Relaxed structures from a DFT study of these cases:
- atomic S on the Ru(10-10) surface; 1.4 S atoms/nm²
- subsurface interstitial S under the Ru(10-10) surface; 1.4 S atoms/nm²
- inward diffusion of S at the Ru(10-10) surface; 1.4 S atoms/nm²
- outward diffusion of S at the Ru(10-10) surface; 1.4 S atoms/nm²
- the transition state for diffusion of S into the Ru(10-10) surface; 1.4 S atoms/nm²

They can include metastable forms, forms that only their symmetry keeps from distorting, and reference structures, such as a clean host or a free molecule. Many lattices were held, and may come from another functional. Learned potentials proposed many of the starting structures, and made any amorphous part.

A slab (60 Ru and 1 S atoms), relaxed in rev-vdW-DF2 with the first 18 atoms held:
61
Lattice="8.127 0 0 0 8.5463 0 0 0 23.7" pbc="T T F"
Ru 1.355 1.068 5.5
Ru 4.064 1.068 5.5
Ru 6.772 1.068 5.5
Ru 1.355 5.341 5.5
Ru 4.064 5.341 5.5
Ru 6.772 5.341 5.5
Ru 0 3.205 6.282
Ru 2.709 3.205 6.282
Ru 5.418 3.205 6.282
Ru 0 7.478 6.282
Ru 2.709 7.478 6.282
Ru 5.418 7.478 6.282
Ru 0 1.068 7.846
Ru 2.709 1.068 7.846
Ru 5.418 1.068 7.846
Ru 0 5.341 7.846
Ru 2.709 5.341 7.846
Ru 5.418 5.341 7.846
Ru 1.354 3.204 8.595
Ru 4.064 3.206 8.597
Ru 6.772 3.206 8.597
Ru 1.354 7.48 8.594
Ru 4.063 7.479 8.595
Ru 6.773 7.479 8.595
Ru 1.355 1.07 10.181
Ru 4.064 1.069 10.179
Ru 6.772 1.068 10.178
Ru 1.354 5.346 10.178
Ru 4.063 5.342 10.18
Ru 6.773 5.343 10.18
Ru 5.418 3.201 10.95
Ru 0.002 3.204 10.955
Ru 2.707 3.204 10.955
Ru 0.001 7.481 10.955
Ru 2.708 7.481 10.956
Ru 5.418 7.482 10.95
Ru 0 1.078 12.547
Ru 2.709 1.079 12.547
Ru 5.418 1.069 12.549
Ru 2.711 5.34 12.538
Ru 5.418 5.344 12.533
Ru 8.126 5.34 12.538
Ru 1.354 3.21 13.309
Ru 4.067 3.204 13.303
Ru 6.769 3.204 13.303
Ru 1.354 7.487 13.306
Ru 4.061 7.469 13.298
Ru 6.775 7.469 13.299
Ru 1.355 5.348 14.84
Ru 1.355 1.064 14.873
Ru 4.077 1.062 14.852
Ru 6.759 1.062 14.852
Ru 4.078 5.341 14.856
Ru 6.759 5.34 14.856
Ru 2.734 7.458 15.545
Ru 5.418 7.497 15.541
Ru 8.102 7.458 15.545
Ru 5.418 3.202 15.551
Ru 0.005 3.267 15.601
Ru 2.704 3.268 15.6
S 1.355 1.989 17.002

A slab (60 Ru and 1 S atoms), relaxed in rev-vdW-DF2 with the first 18 atoms held:
61
Lattice="8.127 0 0 0 8.5463 0 0 0 23.7" pbc="T T F"
Ru 1.355 1.068 5.5
Ru 4.064 1.068 5.5
Ru 6.772 1.068 5.5
Ru 1.355 5.341 5.5
Ru 4.064 5.341 5.5
Ru 6.772 5.341 5.5
Ru 0 3.205 6.282
Ru 2.709 3.205 6.282
Ru 5.418 3.205 6.282
Ru 0 7.478 6.282
Ru 2.709 7.478 6.282
Ru 5.418 7.478 6.282
Ru 0 1.068 7.846
Ru 2.709 1.068 7.846
Ru 5.418 1.068 7.846
Ru 0 5.341 7.846
Ru 2.709 5.341 7.846
Ru 5.418 5.341 7.846
Ru 1.355 3.204 8.597
Ru 4.063 3.204 8.597
Ru 6.772 3.207 8.594
Ru 1.355 7.479 8.597
Ru 4.063 7.479 8.597
Ru 6.772 7.476 8.594
Ru 1.356 1.069 10.186
Ru 4.062 1.069 10.185
Ru 6.772 1.068 10.172
Ru 1.358 5.341 10.181
Ru 4.059 5.341 10.181
Ru 6.772 5.342 10.184
Ru 0.003 3.206 10.951
Ru 2.709 3.204 10.964
Ru 5.414 3.206 10.951
Ru 0.004 7.478 10.951
Ru 2.709 7.48 10.964
Ru 5.414 7.477 10.951
Ru 2.709 1.069 12.547
Ru 5.428 1.069 12.528
Ru 8.116 1.069 12.528
Ru 0.008 5.342 12.539
Ru 5.409 5.342 12.539
Ru 2.709 5.342 12.552
Ru 1.347 3.197 13.317
Ru 4.07 3.197 13.317
Ru 6.772 3.207 13.299
Ru 1.348 7.487 13.317
Ru 4.07 7.487 13.317
Ru 6.772 7.477 13.298
Ru 1.317 1.069 14.87
Ru 4.101 1.069 14.87
Ru 6.772 1.069 14.857
Ru 1.367 5.342 14.86
Ru 4.051 5.342 14.86
Ru 6.773 5.342 14.851
Ru 5.45 3.237 15.548
Ru 8.095 3.237 15.548
Ru 5.45 7.449 15.547
Ru 8.094 7.449 15.547
Ru 2.709 3.212 15.581
Ru 2.709 7.472 15.581
S 2.71 1.071 16.767

A slab (60 Ru and 1 S atoms), relaxed in rev-vdW-DF2 with the first 18 atoms held:
61
Lattice="8.127 0 0 0 8.5463 0 0 0 23.7" pbc="T T F"
Ru 1.355 1.068 5.5
Ru 4.064 1.068 5.5
Ru 6.772 1.068 5.5
Ru 1.355 5.341 5.5
Ru 4.064 5.341 5.5
Ru 6.772 5.341 5.5
Ru 0 3.205 6.282
Ru 2.709 3.205 6.282
Ru 5.418 3.205 6.282
Ru 0 7.478 6.282
Ru 2.709 7.478 6.282
Ru 5.418 7.478 6.282
Ru 0 1.068 7.846
Ru 2.709 1.068 7.846
Ru 5.418 1.068 7.846
Ru 0 5.341 7.846
Ru 2.709 5.341 7.846
Ru 5.418 5.341 7.846
Ru 1.354 3.204 8.597
Ru 4.064 3.204 8.599
Ru 6.772 3.203 8.598
Ru 1.354 7.479 8.597
Ru 4.063 7.479 8.599
Ru 6.772 7.48 8.598
Ru 1.365 1.069 10.194
Ru 4.059 1.068 10.199
Ru 6.785 1.068 10.203
Ru 1.355 5.342 10.18
Ru 4.06 5.342 10.18
Ru 6.772 5.342 10.187
Ru 0.006 3.209 10.949
Ru 5.418 3.21 10.948
Ru 0.006 7.475 10.949
Ru 5.418 7.473 10.948
Ru 2.71 3.213 10.957
Ru 2.71 7.471 10.957
Ru 2.703 1.069 12.541
Ru 5.417 1.069 12.52
Ru 8.087 1.069 12.505
Ru 0.001 5.342 12.543
Ru 5.412 5.342 12.54
Ru 2.701 5.342 12.558
Ru 1.324 3.21 13.329
Ru 4.07 3.227 13.31
Ru 6.762 3.211 13.295
Ru 1.324 7.474 13.329
Ru 4.071 7.457 13.311
Ru 6.763 7.472 13.295
S 2.086 1.068 14.812
Ru 4.355 1.069 14.941
Ru 6.925 1.068 14.88
Ru 1.368 5.342 14.866
Ru 4.072 5.342 14.89
Ru 6.762 5.342 14.871
Ru 8.118 3.287 15.529
Ru 8.118 7.396 15.53
Ru 2.711 3.206 15.57
Ru 5.422 3.246 15.556
Ru 5.423 7.438 15.557
Ru 2.712 7.477 15.571
Ru 0.719 1.069 16.469

A slab (60 Ru and 1 S atoms), relaxed in rev-vdW-DF2 with the first 18 atoms held:
61
Lattice="8.127 0 0 0 8.5463 0 0 0 23.7" pbc="T T F"
Ru 1.355 1.068 5.5
Ru 4.064 1.068 5.5
Ru 6.772 1.068 5.5
Ru 1.355 5.341 5.5
Ru 4.064 5.341 5.5
Ru 6.772 5.341 5.5
Ru 0 3.205 6.282
Ru 2.709 3.205 6.282
Ru 5.418 3.205 6.282
Ru 0 7.478 6.282
Ru 2.709 7.478 6.282
Ru 5.418 7.478 6.282
Ru 0 1.068 7.846
Ru 2.709 1.068 7.846
Ru 5.418 1.068 7.846
Ru 0 5.341 7.846
Ru 2.709 5.341 7.846
Ru 5.418 5.341 7.846
Ru 1.353 7.456 8.533
Ru 6.774 7.456 8.533
Ru 1.358 3.227 8.633
Ru 6.769 3.227 8.633
Ru 4.063 7.465 8.646
Ru 4.063 3.199 8.652
Ru 1.578 0.879 10.096
Ru 6.549 0.879 10.096
Ru 4.063 5.333 10.245
Ru 1.446 5.477 10.167
Ru 6.681 5.477 10.167
Ru 4.064 1.088 10.307
Ru 2.708 3.227 11.003
Ru 5.419 3.227 11.003
Ru 0 3.725 11.03
Ru 2.754 7.444 11.11
Ru 5.373 7.444 11.11
Ru 0 7.473 11.087
S 0 1.675 11.225
Ru 2.711 5.304 12.64
Ru 5.416 5.304 12.64
Ru 2.683 1.064 12.653
Ru 5.444 1.064 12.653
Ru 0 5.438 12.787
Ru 0 0.842 13.124
Ru 1.343 3.211 13.448
Ru 4.063 3.186 13.407
Ru 6.785 3.21 13.448
Ru 4.064 7.456 13.42
Ru 1.456 7.412 13.515
Ru 6.671 7.412 13.515
Ru 4.064 1.025 15.019
Ru 1.366 5.327 15.02
Ru 4.063 5.322 14.979
Ru 6.761 5.327 15.02
Ru 1.427 1.056 15.143
Ru 6.7 1.056 15.143
Ru 0 3.182 15.684
Ru 2.736 3.199 15.657
Ru 5.391 3.199 15.657
Ru 0 7.405 15.742
Ru 2.734 7.44 15.746
Ru 5.393 7.439 15.747

A slab (60 Ru and 1 S atoms), relaxed in rev-vdW-DF2 with the first 18 atoms held:
61
Lattice="8.127 0 0 0 8.5463 0 0 0 23.7" pbc="T T F"
Ru 1.355 1.068 5.5
Ru 4.064 1.068 5.5
Ru 6.772 1.068 5.5
Ru 1.355 5.341 5.5
Ru 4.064 5.341 5.5
Ru 6.772 5.341 5.5
Ru 0 3.205 6.282
Ru 2.709 3.205 6.282
Ru 5.418 3.205 6.282
Ru 0 7.478 6.282
Ru 2.709 7.478 6.282
Ru 5.418 7.478 6.282
Ru 0 1.068 7.846
Ru 2.709 1.068 7.846
Ru 5.418 1.068 7.846
Ru 0 5.341 7.846
Ru 2.709 5.341 7.846
Ru 5.418 5.341 7.846
Ru 1.363 3.206 8.598
Ru 4.063 3.211 8.626
Ru 6.764 3.206 8.598
Ru 1.404 7.462 8.557
Ru 4.063 7.469 8.623
Ru 6.723 7.462 8.558
Ru 1.426 1.102 10.162
Ru 4.063 1.073 10.23
Ru 6.7 1.102 10.162
Ru 1.347 5.311 10.199
Ru 4.063 5.326 10.231
Ru 6.78 5.311 10.199
Ru 0 7.65 10.628
Ru 0 3.092 10.899
Ru 2.713 3.22 11.007
Ru 5.413 3.22 11.006
Ru 2.695 7.455 11.022
Ru 5.431 7.455 11.023
Ru 8.126 1.022 12.608
Ru 2.761 1.091 12.554
Ru 5.361 1.093 12.552
Ru 8.125 4.839 12.623
Ru 2.692 5.304 12.634
Ru 5.432 5.304 12.636
S 8.117 6.921 12.575
Ru 4.06 7.445 13.273
Ru 4.062 3.194 13.409
Ru 1.436 3.036 13.474
Ru 6.689 3.034 13.477
Ru 1.638 7.676 13.65
Ru 6.478 7.68 13.656
Ru 1.354 5.314 14.945
Ru 6.769 5.315 14.945
Ru 4.064 1.013 14.978
Ru 4.06 5.393 14.962
Ru 1.329 1.092 15.186
Ru 6.793 1.092 15.193
Ru 2.73 3.211 15.667
Ru 5.393 3.21 15.669
Ru 8.125 3.221 15.682
Ru 8.126 7.423 15.747
Ru 2.719 7.445 15.86
Ru 5.404 7.438 15.866

A slab (60 Ru and 1 S atoms), relaxed in rev-vdW-DF2 with the first 18 atoms held:
61
Lattice="8.127 0 0 0 8.5463 0 0 0 23.7" pbc="T T F"
Ru 1.355 1.068 5.5
Ru 4.064 1.068 5.5
Ru 6.772 1.068 5.5
Ru 1.355 5.341 5.5
Ru 4.064 5.341 5.5
Ru 6.772 5.341 5.5
Ru 0 3.205 6.282
Ru 2.709 3.205 6.282
Ru 5.418 3.205 6.282
Ru 0 7.478 6.282
Ru 2.709 7.478 6.282
Ru 5.418 7.478 6.282
Ru 0 1.068 7.846
Ru 2.709 1.068 7.846
Ru 5.418 1.068 7.846
Ru 0 5.341 7.846
Ru 2.709 5.341 7.846
Ru 5.418 5.341 7.846
Ru 1.375 3.21 8.571
Ru 4.043 3.211 8.571
Ru 6.772 3.195 8.558
Ru 1.357 7.48 8.596
Ru 4.061 7.48 8.596
Ru 6.772 7.504 8.604
Ru 6.772 5.387 10.138
Ru 1.38 1.007 10.194
Ru 4.038 1.008 10.195
Ru 6.771 1.049 10.198
Ru 1.379 5.381 10.194
Ru 4.037 5.382 10.194
Ru 0.213 3.119 10.832
Ru 5.205 3.122 10.835
Ru 2.708 3.224 10.997
Ru 0.002 7.504 11.003
Ru 2.708 7.482 11.026
Ru 5.413 7.503 11.004
S 6.776 3.946 11.97
Ru 2.707 1.092 12.601
Ru 5.418 1.092 12.632
Ru 8.122 1.093 12.633
Ru 2.707 5.363 12.635
Ru 5.33 5.449 12.676
Ru 0.085 5.456 12.674
Ru 1.368 3.217 13.433
Ru 4.042 3.215 13.433
Ru 6.77 7.525 13.417
Ru 1.37 7.575 13.402
Ru 4.045 7.573 13.402
Ru 6.766 3.069 13.88
Ru 1.351 1.099 14.985
Ru 4.061 1.098 14.985
Ru 1.36 5.368 14.959
Ru 4.051 5.366 14.958
Ru 6.77 5.386 15.037
Ru 6.769 0.95 15.082
Ru 2.707 7.512 15.646
Ru 2.704 3.209 15.668
Ru 0.031 7.476 15.674
Ru 5.38 7.475 15.674
Ru 0.113 3.247 15.825
Ru 5.298 3.248 15.827

A slab (60 Ru and 1 S atoms), relaxed in rev-vdW-DF2 with the first 18 atoms held:
61
Lattice="8.127 0 0 0 8.5463 0 0 0 23.7" pbc="T T F"
Ru 1.355 1.068 5.5
Ru 4.064 1.068 5.5
Ru 6.772 1.068 5.5
Ru 1.355 5.341 5.5
Ru 4.064 5.341 5.5
Ru 6.772 5.341 5.5
Ru 0 3.205 6.282
Ru 2.709 3.205 6.282
Ru 5.418 3.205 6.282
Ru 0 7.478 6.282
Ru 2.709 7.478 6.282
Ru 5.418 7.478 6.282
Ru 0 1.068 7.846
Ru 2.709 1.068 7.846
Ru 5.418 1.068 7.846
Ru 0 5.341 7.846
Ru 2.709 5.341 7.846
Ru 5.418 5.341 7.846
Ru 1.361 3.205 8.585
Ru 4.065 3.202 8.592
Ru 6.773 3.202 8.589
Ru 1.356 7.478 8.595
Ru 4.063 7.479 8.594
Ru 6.771 7.479 8.6
Ru 6.769 1.048 10.19
Ru 1.358 1.061 10.177
Ru 4.058 1.059 10.185
Ru 1.358 5.351 10.176
Ru 4.061 5.351 10.169
Ru 6.764 5.358 10.177
Ru 0.03 3.204 10.909
Ru 5.386 3.205 10.935
Ru 2.707 3.203 10.955
Ru 0 7.481 10.973
Ru 2.707 7.482 10.964
Ru 5.413 7.477 10.977
Ru 2.711 5.344 12.527
Ru 2.703 1.062 12.56
Ru 5.411 1.066 12.592
Ru 8.118 1.078 12.582
Ru 5.41 5.341 12.589
Ru 8.111 5.342 12.552
S 6.819 3.184 12.787
Ru 1.43 3.198 13.322
Ru 1.351 7.481 13.322
Ru 4.068 7.478 13.339
Ru 6.763 7.483 13.34
Ru 3.992 3.204 13.36
Ru 1.343 5.386 14.763
Ru 1.338 1.044 14.883
Ru 4.047 1.066 14.902
Ru 6.746 1.066 14.916
Ru 6.717 5.346 14.876
Ru 4.059 5.364 14.888
Ru 8.016 3.278 15.53
Ru 5.385 3.198 15.563
Ru 0.008 7.464 15.61
Ru 2.69 7.48 15.607
Ru 5.421 7.472 15.585
Ru 2.67 3.249 15.657
Ru 1.185 4.658 17.036
